First-principles data

We ran r2SCAN on an O atom (bonded to 2 Ga and 1 Zn; 3.00 Å from the defect) at interstitial H (charge +1; as a hydroxyl; nearest metals In at 2.6 Å, Ga at 2.7 Å, Zn at 2.7 Å, Zn at 2.8 Å and Ga at 3.0 Å) in amorphous InGaZnO₄ (remark: not checked against measurements; a learned potential made the glass; without the cell's charged background, about 0.2 eV higher per unit of positive charge; with the core hole its sign may differ) and found that its initial-state O 1s core-level binding energy shift relative to the O average in the defect-free film is 0.55 eV and its initial-state ΔBE(O 1s) vs. the same atom without the defect is 0.34 eV.